{"formula": "AlMn", "sg": "P4/mmm, #123", "case": "spins up-up-down", "xc": "r2SCAN meta-GGA", "DOS within ~0.4 eV of E_F [states/eV per atom]": 0.521, "spin polarization near E_F [%]": 1.45, "largest local magnetic moment (spin contribution) [μB]": 3.356, "expt.": "AlMn (τ, P4/mmm): ordered moment 1.94 μB (for Mn)"}